Simulation summary

- the gas-phase dissociative ionization e⁻ + HCOOH → HCO + OH⁺ + 2 e⁻, parent molecule: formic acid: PBE0-D3(BJ)//ωB97X-D3(BJ) thermochemical threshold at 0 K 17.58 eV
- gas-phase dissociative electron attachment e⁻ + nBuSH → nBu⁻ + SH, parent molecule: 1-butanethiol: B2GP-PLYP-D3(BJ)//ωB97X-D3(BJ) (remark: not checked against measurements) thermochemical threshold at 0 K 3.16 eV
- gas-phase DEA channel C2HCl3 + e⁻ → CHClCCl⁻ (as loosely bound fragments) + Cl, parent molecule: trichloroethylene: ωB97M-V//ωB97X-D3(BJ) (remark: not checked against measurements) thermochemical threshold at 0 K 0.89 eV
- the gas-phase dissociative ionization e⁻ + Sn(allyl)Cl3 → Sn(allyl)Cl2⁺ (rearranged) + Cl + 2 e⁻: r2SCAN-D4//ωB97X-D3(BJ) (remark: not checked against measurements) thermochemical threshold at 0 K 10.86 eV
- gas-phase dissociative electron attachment e⁻ + InMe2(OSiMe3) → InMe2⁻ + OSiMe3: ωB97M-V//ωB97X-D3(BJ) (remark: not checked against measurements) thermochemical threshold at 0 K 2.98 eV
- the gas-phase dissociative ionization e⁻ + FeCl(CO) → Fe(CO) + Cl⁺ + 2 e⁻: PBE0-D3(BJ)//ωB97X-D3(BJ) (remark: not checked against measurements; a ground state's spin is unsure) thermochemical threshold at 0 K 17.80 eV
- gas-phase dissociative ionization e⁻ + InCl(OEt) → In(OEt) + Cl⁺ + 2 e⁻: r2SCAN-D4//ωB97X-D3(BJ) (remark: not checked against measurements) thermochemical threshold at 0 K 15.29 eV
- gas-phase ion-pair formation e⁻ + AlCl2(OSiMe3) → AlCl2⁻ + OSiMe3⁺ (rearranged) + e⁻: PBE0-D3(BJ)//ωB97X-D3(BJ) (remark: not checked against measurements) thermochemical threshold at 0 K 9.25 eV
- gas-phase dissociative electron attachment e⁻ + SnMe3(OMe) → SnMe2(OMe) + CH3⁻: PBE0-D3(BJ)//ωB97X-D3(BJ) (remark: not checked against measurements) thermochemical threshold at 0 K 2.90 eV
- the gas-phase ion-pair formation e⁻ + SiH2F → SiHF⁺ + H⁻ + e⁻: CCSD(T)//ωB97X-D3(BJ) (remark: not checked against measurements) thermochemical threshold at 0 K 11.22 eV
- gas-phase electron–IrF2Cl collision process yielding the IrFCl⁺ fragment ion, a neutral F atom and 2 free electrons: PBE0-D3(BJ)//ωB97X-D3(BJ) (remark: not checked against measurements) thermochemical threshold at 0 K 13.34 eV
- gas-phase reaction e + Hf(NCO)4 → NCO⁺ + Hf(NCO)3 + 2e: ωB97M-V//ωB97X-D3(BJ) (remark: not checked against measurements) thermochemical threshold at 0 K 17.20 eV
- Cl⁻ production by DEA to gas-phase FeCl3 with FeCl2 as the neutral fragment: CCSD(T)//ωB97X-D3(BJ) (remark: not checked against measurements) thermochemical threshold at 0 K -1.08 eV
- the gas-phase dissociative ionization e⁻ + SbEt → Sb + C2H5⁺ + 2 e⁻: PBE0-D3(BJ)//ωB97X-D3(BJ) (remark: not checked against measurements) thermochemical threshold at 0 K 10.09 eV
- SnClI2⁻ + I dissociation channel of electron attachment to an isolated SnClI3 molecule: ωB97M-V//ωB97X-D3(BJ) (remark: not checked against measurements) thermochemical threshold at 0 K -1.72 eV
- the gas-phase dissociative ionization e⁻ + Nb(NtBu) → Nb⁺ + NtBu + 2 e⁻: r2SCAN-D4//ωB97X-D3(BJ) (remark: not checked against measurements; an atom's spin-orbit lowering may be too small) thermochemical threshold at 0 K 12.16 eV